Simulation summary

The band of the O-H stretch of weakly hydrogen-bonded OH bonded to Ga (one mode per cell) at the reacting site before the step O-H* + Si2Cl6 → O-Si(SiCl3)Cl2* + HCl (SiCl3 = trichlorosilyl) on amorphous InGaZnO4 with 6.9 OH per nm² (1.2 nm² cell) was studied in GGA-PBEsol (remark: not checked against measurements; one small patch, and a learned potential made the glass), where its IR intensity per cell with the field normal to the surface equals 0.0 km/mol.

Within PBE0-D3(BJ)/SMD//B3LYP-D4, the aqueous cleavage of the Si-O bond of Si(OH)3-OAs(OH)2 (a cluster model of arsenic-doped oxide) by water (helped by NH3) (3 further explicit waters, etchant at 1 mol/L, associative path) (remark: this method missed its lab check) is found to have an activation free energy at 25 °C (largest rise from the reactants or any earlier minimum) of 52.8 kJ/mol and a log10 k (Eyring, per bond, k in s⁻¹, 25 °C, 1 M etchant) of 3.5.

Within r2SCAN+rVV10//rev-vdW-DF2, the reaction SiICH3* → CH3* + SiI* on Mo/Si-terminated tetragonal MoSi2(110) (remark: the same calculation in rev-vdW-DF2 missed its lab check) is found to have an E_TS − E_IS, with the adsorbed reactant as initial state of 1.86 eV.

Within RPBE ΔSCF on r2SCAN+rVV10 geometries, a surface Ta atom (bonded to 10 Ta, and to F of the adsorbate; 0.1 Å above the adsorbate-free surface's top heavy atom; one of 5 alike) beside reacted NF3 (split into N (on Ta) and 3 × F (on Ta)) on bare Ta(110) surface (surface coverage 0.81 nm⁻²) (remark: its lab check passed, but had no case like this; other products may be lower) is found to have a Ta 4f7/2 binding energy (referenced to the Fermi level, calibrated to one measured line) of 22.22 eV and a Ta 4f7/2 CLS relative to the substrate component of 0.65 eV.

the reaction N2H4* → 2 NH2* on Ru(10-15) precovered with 1.8 (Cp) per nm² (1.69 nm² cell) was studied in rev-vdW-DF2 (remark: this method missed its lab check on clean surfaces' barriers), where its E_TS − E_IS, with the adsorbed reactant as initial state equals 0.22 eV and its reverse activation barrier from the separately adsorbed products equals 2.59 eV.

Within r2SCAN+rVV10//rev-vdW-DF2, the reaction SiBrCl* → SiBr* + Cl* on Si-terminated ZrSi2(021) (axes c < a < b) (remark: not checked against measurements) is found to have a ΔE of reaction with adsorbates at infinite separation of -0.91 eV.

A Ga atom (bonded to 5 O; 3.54 Å from the defect) at an O vacancy holding two H (charge 0; as two H on metals; the missing O was bonded to 3 Ga; nearest metals Ga at 1.8 Å, Ga at 2.1 Å, Ga at 2.2 Å, Ga at 3.1 Å and Zn at 3.4 Å) in amorphous gallium-zinc oxide (5:1 Ga:Zn) was studied in r²SCAN (remark: not checked against measurements; a learned potential made the glass; with the core hole its sign may differ), where its initial-state gallium 1s core-electron binding energy minus its mean value in the film without defects equals -0.15 eV and its change in the atom's initial-state Ga 1s binding energy on introducing the defect equals 0.08 eV.

Within r2SCAN on HSE06 geometries, the (Nb(Zr)–Cl(O)) defect complex in monoclinic ZrO2 (P21/c) (charge -1, spin 1/2, on the O site with 3 Zr at a mean 2.09 Å, about C1 symmetry, nucleus: Zr with 6 O at 2.03 to 2.26 Å and 1 Cl at 2.61 Å, 3.62 Å from the atom with the most spin) is found to have a N↑ − N↓ in the atom's Voronoi cell of 0.001 electrons.

Within r2SCAN ΔSCF on r2SCAN+rVV10 geometries, a C atom (bonded to 2 O, and to O of the surface) of intact adsorbed CO2 on hydroxylated wurtzite ZnO(0001), with 5.6 bridging OH per nm² (coverage 0.92 per nm²) (remark: not checked against measurements; the slab has an unscreened polarization field; a bond of the surface opens; less sure, as electrons probably drifted into a level that the hole pulls down) is found to have a C 1s chemical shift referenced to the carbon atom bonded to 2 O in the free CO2 molecule of -5.53 eV and an electronic relaxation part of the carbon 1s XPS shift, referenced to C attached to 2 O in CO2 vapour of -3.11 eV.

Within r²SCAN, an O atom (bonded to 3 In; 2.64 Å from the defect) at interstitial H (charge -1; as a hydroxyl; nearest metals In at 2.6 Å, Zn at 2.8 Å, In at 2.8 Å, In at 2.9 Å and In at 3.0 Å) in amorphous In-Ga-Zn oxide (In:Ga:Zn = 3:1:1) (remark: such values missed their lab check; a learned potential made the glass; it may ionize in a larger cell; metals trap two of the electrons, and in HSE06 such forms are almost never as stable as charge +1; includes a lasting rearrangement of the glass) is found to have a ¹⁷O quadrupole coupling constant (C_Q) of 5.76 MHz and an asymmetry parameter of the nuclear quadrupole interaction of 0.49.

An O atom (neighbours In at 2.06 Å (which has 5 O), In at 2.17 Å (6 O), In at 2.25 Å (6 O), In at 2.30 Å (5 O)) in amorphous indium-zinc oxide (2:1 In:Zn) (melt-quench model no. 7, without defects, 1 eV smearing, energy calibration from the experimental ZnO peak position) was studied in r2SCAN with half a core hole (remark: not checked against measurements; a learned potential made the glass), where its maximum cross-section σ_max of the 1st of 4 O K-edge absorption peaks equals 1.45 Mb, its X-ray absorption cross-section σ at the 2nd of 4 O K-edge peaks equals 0.77 Mb, its oxygen K-edge X-ray absorption cross section at peak 3 of 4 equals 0.68 Mb and its O K-edge XAS peak cross-section (peak 4 of 4) equals 0.51 Mb.

Within PBE0-D3(BJ)/SMD//B3LYP-D4, silicon nitride Si-N scission by OH⁻ with N(CH3)4⁺ (aqueous, cluster model Si(NHSiH3)2(NH2)-NH2) (3 additional explicit water molecules, 1 M preassociated etchant, associative pathway) (remark: this method missed its lab check; ωB97M-V's Si-N barriers are far below those from measured etch rates) is found to have an activation free energy at 25 °C (largest rise from the reactants or any earlier minimum) of 51.8 kJ/mol and a log10 of the Eyring rate constant per bond (s⁻¹) at 25 °C and 1 M preassociated etchant of 3.7.

A Hf atom (bonded to 5 O at 1.97 to 2.18 Å; 2.2 Å from the defect's centre; 1.1 Å into the amorphous HfO2 from the SiO2/HfO2 interface nearest the channel's upper face) at an O vacancy (charge +1; spin moment 1 μB; 2.7 Å into the amorphous HfO2 from the SiO2/HfO2 interface nearest the channel's upper face) in a stack of HfO2/SiO2/Si(001) was studied in HSE (remark: one small model of the interface), where its q_IAO(Hf) in the ground state equals 1.49 e.

Within r2SCAN on HSE06 geometries, the (Cu(i)–Al(Hf)) defect complex in monoclinic HfO2 (charge +3, spin 1/2, about C1 symmetry, nucleus: O with 3 Hf at 2.14 to 2.20 Å, with the most spin) (remark: in a test radical the isotropic part was over 25% off the all-electron value) is found to have a ¹⁷O isotropic hyperfine coupling constant of -86.3 MHz and an electron–nuclear dipolar coupling constant T for ¹⁷O (A∥ = A_iso + 2T) of -105 MHz.

An N atom (bonded to O and Si of the surface) of adsorbed atomic N on CH3-terminated amorphous SiO2 (4.1 Si-CH3 nm⁻²) (surface coverage 0.69 nm⁻²) was studied in r2SCAN+rVV10 (remark: one small patch, and a learned potential made the glass; at best metastable, as a reacted form is lower; a bond of the surface opens), where its N(adsorbate)-O(surface) bond distance equals 1.39 Å, its N(adsorbate)-Si(surface) bond distance equals 1.80 Å and its z coordinate relative to the highest non-hydrogen atom of the slab without adsorbate equals -1.0 Å.

Within rev-vdW-DF2, the band of the scissor of NH2 bonded to Si (3 modes per cell) at the reacting site before the step N-H* + RuCp2 → N-Ru(C5H5)* + CpH on β-Si3N4(0001) with 6.0 NH2/nm² and 6.0 NH/nm² (1.5 nm² per periodic cell) (remark: such values missed their lab check in r2SCAN+rVV10) is found to have an intensity-weighted mean harmonic frequency of 1480 cm⁻¹.